Computed values

Compound & Symmetry & Case & Theory & Unit cell dimension a [Å] & Length of lattice vector c [Å] & avg. dopant–NN distance (3 neighbors) [Å] & Relative variation of the volume per atom [%] \\
\hline
GeSi3C3Sn & P3m1 & P atom occupying a Si lattice site (P_{Si}) (site 2 of 6), 16.7% P & r²SCAN & 3.411 & 22.51 & 2.013 & 0.699 \\